DFT results

SrCd2Au2Al2 (R-3m) by PET-OMat-S (machine-learned potential) => lowest optical phonon at the zone centre (negative if imaginary) 43.12 cm⁻¹
MgCd2Sc6Pb3 (C2/m) by DFT-PBEsol => lowest optical phonon at the zone centre (negative if imaginary) 54.51 cm⁻¹